DFT results

crystal & space group & system & functional & remark & local spin population from Voronoi analysis [electrons] \\
\hline
4H-SiC & No. 186 & Fe$_\text{Si}$ center, 4H polytype, charge -1, spin 5/2, on the hexagonal site of Si, about C3v symmetry, nucleus: Si with 4 C at 1.84 to 1.90 Å, 3.08 Å from the atom with the most spin, mean of 6 alike & PBEsol on HSE06 geometries & - & 0.030 \\
diamond cubic Si & Fd-3m & interstitial Ta, charge +1, spin 1, about C3v symmetry, nucleus: Si with 4 Si at 2.34 to 2.46 Å and 1 Ta at 2.81 Å, 2.81 Å from the atom with the most spin, mean of 3 alike & PBEsol on HSE06 geometries & the ground state is unsure; sensitive to the k-mesh & 0.049 \\
baddeleyite-type HfO$_{2}$ & - & Si$_\text{Hf}$-Va$_\text{O}$ complex, charge +1, spin 1/2, on the O site with 3 Hf at a mean 2.08 Å, about C1 symmetry, nucleus: Si with 4 O at 1.67 to 1.72 Å, part of the defect, 3.33 Å from the atom with the most spin & DD-PBE0 on HSE06 geometries & this charge is never the stable one & 0.013 \\